DFT results

At the HSE06 level, an O vacancy in amorphous InGaZnO4 of low density (5.24 g/cm³) (32 sampled sites that can trap electrons, Fermi level at the conduction band minimum) (remark: a learned potential made the glass; not checked against measurements) shows a percentage of sites favoring the 0 charge state energetically of 66 % and a percentage of sites favoring the +2 charge state energetically of 34 %.
At the HSE06 level, an O vacancy in amorphous Ga-Zn oxide (Ga:Zn = 1:2) (28 sampled sites that can trap electrons, Fermi level at the conduction band minimum) (remark: a learned potential made the glass; not checked against measurements) shows a percentage of sites favoring the 0 charge state energetically of 86 % and a percentage of sites favoring the +2 charge state energetically of 14 %.
At the HSE06 (relaxed in HSE06) level, O vacancy in amorphous Ga–Zn–O with a cation ratio Ga:Zn of 5:1 (electron chemical potential at the CBM, 32 sampled sites that can bind excess electrons) (remark: a learned potential made the glass; not checked against measurements) shows a percentage of sites favoring the 0 charge state energetically of 97 % and a percentage of sites favoring the +2 charge state energetically of 3 %.
According to DD-PBE0, an O vacancy holding two H in amorphous In-Ga-Zn oxide (In:Ga:Zn = 1:4:1) (8 sampled sites that can trap electrons, Fermi level at the conduction band minimum) (remark: a learned potential made the glass; not checked against measurements) has a percentage of sites favoring the 0 charge state energetically of 88 % and a percentage of sites favoring the +2 charge state energetically of 12 %.
According to HISS, an O vacancy holding two H in amorphous Ga2O3 (8 sampled sites that can trap electrons, Fermi level at the conduction band minimum) (remark: a learned potential made the glass; not checked against measurements) has a percentage of sites favoring the 0 charge state energetically of 100 %.